First-principles data

At the DFT-r2SCAN level, Ga2AuRhSr [P4/nmm] shows a plasma frequency of 4.47 eV, a Fermi-surface rms average of vF of 6.07 ×10⁵ m/s, a ρ0λ product of 15.9 ×10⁻¹⁶ Ω m², a smallest principal plasma frequency of 3.91 eV, a max. plasma freq. of 4.73 eV and a resistivity scaling figure of merit ρλ for the best axis of 14.2 ×10⁻¹⁶ Ω m².
According to DFT-r2SCAN, Co2MnSc2 [Immm] has a plasma frequency of 3.56 eV, a Fermi-surface rms average of vF of 3.33 ×10⁵ m/s, a ρ0λ product of 15.3 ×10⁻¹⁶ Ω m², a smallest principal plasma frequency of 3.25 eV, a max. plasma freq. of 3.88 eV and a resistivity scaling figure of merit ρλ for the best axis of 11.9 ×10⁻¹⁶ Ω m².
At the DFT-r2SCAN level, Ga6PtRuBa2 [R-3m] shows a plasma frequency of 2.54 eV, a Fermi-surface rms average of vF of 3.83 ×10⁵ m/s, a ρ0λ product of 30.5 ×10⁻¹⁶ Ω m², a smallest principal plasma frequency of 2.18 eV, a max. plasma freq. of 2.70 eV and a resistivity scaling figure of merit ρλ for the best axis of 27.2 ×10⁻¹⁶ Ω m².
According to DFT-r2SCAN, In5Zr2Mg [Pbam] has a plasma frequency of 4.42 eV, a Fermi-surface rms average of vF of 6.74 ×10⁵ m/s, a ρ0λ product of 19.0 ×10⁻¹⁶ Ω m², a smallest principal plasma frequency of 4.13 eV, a max. plasma freq. of 4.74 eV and a resistivity scaling figure of merit ρλ for the best axis of 17.8 ×10⁻¹⁶ Ω m².